Computed values

Within r2SCAN+rVV10//rev-vdW-DF2, the decomposition of adsorbed Al(CH₃CH(CH₂)CH₃)(acac) to adsorbed Al(acac) and CH₃CH(CH₂)CH₃ fragments on RuAl(110) with Al/Ru termination (acac: acetylacetonate) (remark: this method puts whole depositions too far uphill; the slab's lower magnetic state isn't used) is found to have a reaction energy for separately adsorbed reactants and products of 0.25 eV.
CoSi₂(110), Co/Si-terminated: cyclo[CH(SiI₃)CHCHCHCH]* → cyclo[CH(SiI₂)CHCHCHCH]* + I* was studied in optB88-vdW//rev-vdW-DF2 (remark: not checked against measurements), where its reaction energy for separately adsorbed reactants and products equals -1.39 eV.
Within r2SCAN+rVV10//rev-vdW-DF2, the reaction Ir(C2H4)2(acac)* + O* → Ir(CH3C(O)CHC(CH2)O)(C2H4)2* + OH* on Ir(100) (acac: acetylacetonate) (remark: this method puts whole depositions too far uphill; a bond is so stretched that an adsorbate may be little more than its pieces) is found to have a reaction energy for separately adsorbed reactants and products of -1.02 eV.
Within r2SCAN on r2SCAN+rVV10 geometries, the reaction Ge-Ge + HF → Ge-F + H-Ge of one molecule with one Ge-Ge bond in amorphous phase of GeSe (one typical site, d(Ge–Ge) = 2.5 Å, attacked Ge bound to 2 Se + 2 Ge, leaving Ge to 2 Se + 2 Ge, ∠(attacked–leaving–neighbor) = 92°, 99°, 144°) (remark: the same calculation in r2SCAN+rVV10 missed its lab check on reaction energies; a learned potential made the glass) is found to have a reaction energy relative to the gas-phase molecule and the pristine glass (negative = exothermic) of 0.54 eV.
Within rev-vdW-DF2 on r2SCAN+rVV10 geometries, the reaction Se-Se + CH3OH → Se-OCH3 + H-Se of one molecule with one Se-Se bond in amorphous phase of GeSe₂ (at one 2.36 Å bond picked for a low transition state, with the attacked Se bonded to 1 Ge and 1 Se, and the leaving Se to 1 Se and 1 Ge at an angle of 101° to the bond) (remark: the same calculation in r2SCAN+rVV10 missed its lab check on reaction energies; a learned potential made the glass) is found to have a reaction energy relative to the gas-phase molecule and the pristine glass (negative = exothermic) of 0.92 eV.
The etch step HF(g) → F (on 1 Al) + H (on 1 O) (HF splitting its H-F bond, starting over Al and O) on hydroxylated α-Al2O3(1-102), with 4.1 terminal OH and 4.1 bridging OH per nm² (1.22 nm² cell) was studied in r2SCAN+rVV10 (remark: not checked against measurements), where its product energy relative to the separated reactants equals -2.23 eV.
The reaction Al-O + H2 → Al-H + H-O of one molecule with one Al-O bond in amorphous Al2SiO5 (mean over 3 typical bonds) was studied in PBE0-D3(BJ) on r2SCAN+rVV10 geometries (remark: the same calculation in r2SCAN+rVV10 missed its lab check on reaction energies; a learned potential made the glass; the search is unsure in glasses with a metal; many such bonds gave no path; at some sites the attacked bond doesn't fully break), where its reaction energy relative to the gas-phase molecule and the pristine glass (negative = exothermic) equals 2.05 eV.
H₂O* → OH* + H* on EtCp-precovered Rh(111) (1.9 EtCp/nm²) (supercell area of 1.57 nm²) was studied in RPBE//rev-vdW-DF2 (remark: not checked against measurements), where its reaction energy for separately adsorbed reactants and products equals 0.31 eV.
Within optB88-vdW//rev-vdW-DF2, the surface step CHNH₂* → NH₂* + CH* on Al-terminated ZrAl₃(110) with the D0₂₃ structure (remark: not checked against measurements) is found to have a reaction energy for separately adsorbed reactants and products of -1.76 eV.
Within rev-vdW-DF2, the reaction Al(N(CH3)2)2* → Al(N(CH3)2)* + N(CH3)2* on Al/Cu-terminated η2-CuAl(001) (axes b < c < a) (remark: this method puts whole depositions too far uphill) is found to have a reaction energy for separately adsorbed reactants and products of 0.45 eV.
the reaction CH3CH2CH2CH2* → CH3CH2CH2CH* + H* on Al/Cu-terminated θ-CuAl2(101) was studied in r2SCAN+rVV10//rev-vdW-DF2 (remark: not checked against measurements), where its reaction energy for separately adsorbed reactants and products equals 0.48 eV.
Within rev-vdW-DF2//r2SCAN+rVV10, the reaction SiH4 → SiH3* + H* (dissociative adsorption) on bare Pd(111) (1.05 nm² cell) (remark: not checked against measurements; its electronic state is in doubt) is found to have a reaction energy from separated reactants to product of -2.26 eV and an E_rxn at the most stable site found (product vs. separated reactants) of -2.34 eV.